Simulation summary

Al15V3W22O96 [P1] by HSE -> computed band gap E_g 1.23 eV
rock-salt scandium monosulfide (100) surface [Fm-3m] by r²SCAN -> specific surface energy 0.59 J/m²
Ga2Al2GeSb2Te (120) surface [P21212] by r2SCAN+rVV10 -> specific surface energy 0.76 J/m²
CsBiO2 (110) surface [C2/c] by r2SCAN+rVV10 -> specific surface energy 0.31 J/m²
TaFeIr2Al2 (01-12) surface [P-3m1] by r²SCAN -> electron work function 4.76 eV
Na3Bi2O6 [P2/c] by HSE -> computed smallest direct gap 0.60 eV
Cs2BaSrSi2Te6 [C2] by r²SCAN -> volume 44.5 Å^3/atom
PbAl2O4 (lead aluminate) [Ama2] by HSE -> computed band gap E_g 5.26 eV
Ti29N32 [Pmm2] by r²SCAN -> volume 10.2 Å^3/atom
Pd3S8 (6-2-45) surface [R-3] by r²SCAN (remark: perhaps lowered by a distortion) -> specific surface energy 0.40 J/m²
AcNiIrGa2 [P4/nmm] by LDA -> bulk elastic modulus 126 GPa
RuOsSi4 [Cmce] by r²SCAN -> formation energy from the elements -0.52 eV per atom
Zr2WCd2 [I4/mmm] by r²SCAN -> bulk elastic modulus 102 GPa
CaAl2O4 [R-3m] by HSE -> computed smallest direct gap 4.13 eV
PdPt5 [P4/mmm] by r²SCAN -> bulk elastic modulus 248 GPa
CdZnIn4Se8 [F-43m] by r2SCAN+rVV10 -> computed band gap E_g 0.74 eV
spinel HgAl2S4 by r2SCAN+rVV10 -> bulk elastic modulus 91 GPa
Sr2Ta2O7 [Cmcm] by r²SCAN -> clamped-ion permittivity ε_∞ computed with the r2SCAN functional 4.13
CrHf2N4 [P63/mmc] by r²SCAN -> bulk elastic modulus 211 GPa
Bi3SbS6 [Pmc21] by r2SCAN+rVV10 -> density ρ 6.26 g/cc, energy above the convex hull of competing phases 3 meV/atom, energy of cohesion 3.31 eV per atom
LuFe2P2 (116) surface [I4/mmm], treated as non-magnetic by r²SCAN -> electron work function 3.83 eV
NbV7F16 (100) surface [Immm], slab: large by the study of adsorption in HSE06+D4 (starting from r2SCAN's structures) -> H adsorption energy (HSE06+D4) -0.37 eV
K13Sc24S40 [P3m1] by r2SCAN+rVV10 -> net magnetization 0.00 μB/atom
Be7Ge8SiP16 [P-4] by r2SCANh -> net magnetization 0.00 μB/atom
V3Ni10Al (112) surface [C2/m] by r²SCAN -> electron work function 4.89 eV
Cs2Pb2Ti2O7 [P-3m1] by r²SCAN -> volume 21.3 Å^3/atom
MnFe2B (121) surface [Pnma] by r²SCAN -> electron work function 4.40 eV
Mg3WO6 [Pc] by r2SCANh -> formation energy from the elements -2.72 eV per atom
MgThN2 [R-3m] by r²SCAN -> density ρ 8.00 g/cc, energy above the convex hull of competing phases 141 meV/atom, energy of cohesion 5.62 eV per atom
BiAlB2O6 [C2/c] by G0W0 from r2SCAN (with r2SCAN's spin-orbit coupling added) -> computed lowest direct G₀W₀ quasiparticle gap including SOC 5.10 eV, lowest direct bandgap relative to the fundamental bandgap (one-shot GW with spin-orbit interaction) 0.14 eV
Sr2CuSF3 [P4/nmm] by r²SCAN -> net magnetization 0.00 μB/atom
NiPd4Pt2 [I4/mmm] by r²SCAN -> density ρ 14.32 g/cc, energy above the convex hull of competing phases 1 meV/atom, energy of cohesion 4.70 eV per atom, electronic density of states at the Fermi level N(E_F) 1.04 per eV per atom